formula, symmetry, method, result
SnAu2Sc3, Cmmm, r²SCAN, unscreened plasma energy of free electrons 3.90 eV; least unscreened plasma energy over polarisations 3.72 eV; lowest plasmon 12.93 eV; sunlight absorbed by an opaque piece 47 %; daylight through a 10 nm film 33 %; width of hyperbolic range 0.00 eV
ordered NiIn0.5Ga0.5, P4/mmm, r²SCAN, unscreened plasma energy of free electrons 6.62 eV; least unscreened plasma energy over polarisations 6.00 eV; lowest plasmon 13.32 eV; sunlight absorbed by an opaque piece 42 %; daylight through a 10 nm film 31 %; width of hyperbolic range 0.00 eV
PdYAs2, P4/nmm, r²SCAN, unscreened plasma energy of free electrons 4.41 eV; least unscreened plasma energy over polarisations 2.88 eV; lowest plasmon 16.70 eV; plasmonic quality −ε1/ε2 at 633 nm 0.46; sunlight absorbed by an opaque piece 36 %; daylight through a 10 nm film 43 %
ZnIr3Sr2Ge4, P-4m2, r²SCAN, unscreened plasma energy of free electrons 4.13 eV; least unscreened plasma energy over polarisations 2.53 eV; lowest plasmon 15.43 eV; plasmonic quality −ε1/ε2 at 633 nm 0.67; sunlight absorbed by an opaque piece 37 %; daylight through a 10 nm film 36 %
Zn4Pt2Ni3, C2/m, r²SCAN, unscreened plasma energy of free electrons 5.11 eV; least unscreened plasma energy over polarisations 4.69 eV; lowest plasmon 15.03 eV; plasmonic quality −ε1/ε2 at 633 nm 0.53; sunlight absorbed by an opaque piece 34 %; daylight through a 10 nm film 28 %
Ga3ZnY4, P4/mmm, r²SCAN, unscreened plasma energy of free electrons 3.48 eV; least unscreened plasma energy over polarisations 3.42 eV; lowest plasmon 13.53 eV; plasmonic quality −ε1/ε2 at 633 nm 0.03; sunlight absorbed by an opaque piece 42 %; daylight through a 10 nm film 17 %
AuLi2Sb, F-43m, r²SCAN, unscreened plasma energy of free electrons 1.58 eV; lowest plasmon 13.14 eV; sunlight absorbed by an opaque piece 56 %; daylight through a 10 nm film 32 %; mean interband ε2 from 800 to 2500 nm 20
Ta2Fe, I4/mmm, r²SCAN, unscreened plasma energy of free electrons 4.64 eV; least unscreened plasma energy over polarisations 3.90 eV; lowest plasmon 21.38 eV; plasmonic quality −ε1/ε2 at 633 nm 0.01; sunlight absorbed by an opaque piece 39 %; daylight through a 10 nm film 16 %